Calculated properties

According to HSE06 hybrid DFT, orthorhombic Mg3ZnO4(102) (Pmmm) (top layer Mg3ZnO4, then Mg3ZnO4, from the bulk band edges) has an E_vac − E_CBM of 0.84 eV.
At the HSE06 hybrid DFT level, orthorhombic Ba2ZnS3(100) (Pnma) (top layer Ba, then S (out of ZnS), a half-occupied layer of Ba, S, Zn (out of ZnS) and S, from the bulk band edges) shows an E_vac − E_CBM of 0.27 eV.
At the HSE06 hybrid DFT level, stibnite Sb2S3(101) (top layer S, then S, from the bulk band edges) shows an E_vac − E_CBM of 4.46 eV.
At the HSE06 hybrid DFT level, the (100) surface of half-Heusler ScPtSb (F-43m) (ending in Pt over ScSb, from the bulk band edges) shows an E_vac − E_CBM of 3.23 eV.
At the HSE06 hybrid DFT level, the (101) surface of Al2SbAs (I-42d) (ending in half a plane of Al over Sb, from the bulk band edges) shows an E_vac − E_CBM of 3.37 eV.
At the HSE06 hybrid DFT level, the (100) surface of Sr3Ge2As4 (P21/c) (ending in Sr (out of SrGe) over half a plane of As, Ge, 2 Sr, Ge (out of SrGe) and As, from the bulk band edges) shows an E_vac − E_CBM of 0.74 eV.
According to r2SCAN meta-GGA, rhombohedral Cs2NaAl3F12(01-12) (R-3m) (top layer a half-occupied layer of F, then Cs, from the bulk band edges) has an E_vac − E_CBM of 0.57 eV.
At the r2SCAN+rVV10 level, monoclinic GeVTe6(201) (C2/m) (top layer a half-occupied layer of Te, then Te, Te, a half-occupied layer of Te and V, from the bulk band edges) shows an E_vac − E_CBM of 4.52 eV.
At the r2SCAN meta-GGA level, the (111) surface of TaRuSb (F-43m) (ending in Sb over Ru, from the bulk band edges) shows an E_vac − E_CBM of 4.13 eV.
According to HSE06 hybrid DFT, X2-Er2SiO5(001) (top layer Er, then O, O, O, Er and 2 O, from the bulk band edges) (remark: 4f levels left out) has an E_vac − E_CBM of 0.33 eV.
At the HSE06 hybrid DFT level, rhombohedral CoGeTe3(0001) (R-3) (top layer 3 Te, then Ge, from the bulk band edges) shows an E_vac − E_CBM of 4.33 eV.
At the HSE06 hybrid DFT level, β-Er2Si2O7(010) (top layer Er, then 2 O, from the bulk band edges) (remark: 4f levels left out) shows an E_vac − E_CBM of -0.13 eV.